G0W0@ωB97X-D3(BJ)//ωB97X-D3(BJ) run on gaseous SbOBr3, name: tribromooxoantimony finished: binding energy of occupied level 1 (counted from the highest, with levels of like energy grouped) = 10.7 eV
RPBE on r²SCAN geometries run on Al (space group Fm-3m), substitutional tungsten dopant (remark: not checked against measurements) finished: solution energy (against bulk W) = -0.15 eV
r²SCAN with half a core hole run on a-In–Ga–Zn–O with cation ratio In:Ga:Zn = 5:1:3, O atom (of a hydroxyl; neighbours Ga at 1.97 Å (which has 4 O), In at 2.16 Å (5 O), Zn at 2.35 Å (5 O); H at 0.994 Å; 0.99 Å from the defect) at interstitial H (charge +1; as a hydroxyl; nearest metals Ga at 2.3 Å, In at 2.5 Å, Ga at 2.8 Å, In at 2.9 Å and Zn at 3.0 Å) (remark: such values missed their lab check; a learned potential made the glass; includes a lasting rearrangement of the glass) finished: shift of the onset of the O K-edge absorption (relative to the same atom without the defect) = 1.72 eV, shift of the centroid of the O K-edge absorption (relative to the same atom without the defect) = 1.45 eV
r²SCAN-D4//ωB97X-D3(BJ) (ωB97X-V for some structures) run on gas-phase ligand-exchange reaction ReCl5 + BH3 → ReHCl4 + BH2Cl (remark: not checked against measurements; strong spin-orbit coupling is left out) finished: transition-state enthalpy at 298 K (relative to the separated reactants, triplet path, step 1 of 2) = -11.7 kJ/mol
B2GP-PLYP-D3(BJ)//ωB97X-D3(BJ) run on gaseous Rh(acac), name: (acetylacetonato)rhodium (remark: not checked against measurements; a ground state's spin is unsure; this method's vertical and adiabatic electronic energies are in an impossible order, so at least one is poor) finished: vertical electron affinity = 0.77 eV, adiabatic electron affinity = 0.52 eV
r²SCAN-D4//rev-vdW-DF2 run on solid La(thd)3(C7H10N2) (C7H10N2 has SMILES CN(C)c1ccncc1), molecular crystal in P21, 2 formula units in the primitive cell, hypothetical structure modelled on the Sm analogue (remark: the same calculation in rev-vdW-DF2 missed its lab check on differences between like compounds) finished: static sublimation energy (no vibrations) = 194.0 kJ/mol, sublimation enthalpy at 298 K (estimated as the static energy minus 2RT) = 189.0 kJ/mol, D4 dispersion part of the static sublimation energy = 145.4 kJ/mol
r2SCAN run on an O vacancy with added 2 H near the interface of SiO2 on Si(001) (model 3), 5.6 Å into the amorphous SiO2 from interface 1 (remark: one site in one model; one charge is only metastable; the passivant doesn't stay bonded at the defect; includes a wider rearrangement of the stack; its depth differs with its charge; the same calculation in HSE06 missed its lab check) finished: transition level above valence band of Si (+2/0) = -1.71 eV
r²SCAN ΔSCF on r²SCAN+rVV10 geometries run on bare Pt(111), Si atom (in ClH2Si; bonded to 2 H and Cl, and to Pt of the surface) of the adsorbed product of the step SiH2Cl2 → SiH2Cl* + Cl*, coverage 0.94 per nm² (remark: not checked against measurements; the program warned about the relaxation's electronic state; the product may have lower forms) finished: core-level Si 2p3/2 binding-energy shift (relative to Si bonded to 2 H and 2 Cl in gaseous SiH2Cl2, after adding the adsorbate-free surface's work function) = -2.91 eV, initial-state part of the Si 2p3/2 shift (relative to Si bonded to 2 H and 2 Cl in gaseous SiH2Cl2, after adding the adsorbate-free surface's work function) = -0.07 eV, final-state (screening) part of the Si 2p3/2 shift (relative to Si bonded to 2 H and 2 Cl in gaseous SiH2Cl2, after adding the adsorbate-free surface's work function) = -2.84 eV
HSE06 run on fluorite CaF2, zinc at an interstitial site, at the energy minimum of the migration path (remark: not checked against measurements) finished: isotropic principal value of the elastic dipole (positive if it expands the crystal) (charge 0) = 12.4 eV
r2SCAN run on amorphous In-Ga-Zn oxide (In:Ga:Zn = 1:3:6), O atom (bonded to 1 In, 1 Ga and 2 Zn; to 1 In, 1 Ga and 1 Zn without the defect; 3.65 Å from the defect) at an O vacancy with one H 3.6 Å away (charge -1; as H on metal; the missing O was bonded to 4 Zn; the metals nearest to the vacant site are Zn at 1.6 Å, In at 1.6 Å, Zn at 1.9 Å, Zn at 3.3 Å and Zn at 3.5 Å) (remark: such values missed their lab check; a learned potential made the glass; metals trap two of the electrons, and in HSE06 such forms are almost never as stable as charge +1) finished: quadrupole coupling C_Q of ¹⁷O = 2.89 MHz, field-gradient asymmetry η = 0.77
r²SCAN with semicore states run on non-crystalline Ga-Zn oxide of metal composition Ga:Zn = 1:2, O atom (bonded to 1 Ga and 3 Zn at 1.88 to 2.42 Å), quenched structure 7, no defects (remark: such values missed their lab check; a learned potential made the glass; the sign means little, as η is near 1) finished: quadrupole coupling C_Q of ¹⁷O = 3.84 MHz
harmonic transition-state theory on RPBE//rev-vdW-DF2 run on CF3C(O)2CHC(CF3)O* + O* -> CF3C(O)2CC(CF3)O* + OH* on Ir (100) finished: log10 of the forward rate constant in s⁻¹ (200 °C, per site at unit coverages) = 5.3, log10 of the forward rate constant in s⁻¹ (300 °C, per site at unit coverages) = 6.7, log10 of the forward rate constant in s⁻¹ (400 °C, per site at unit coverages) = 7.6, log10 of the backward rate constant in s⁻¹ (300 °C, per site at unit coverages) = 4.4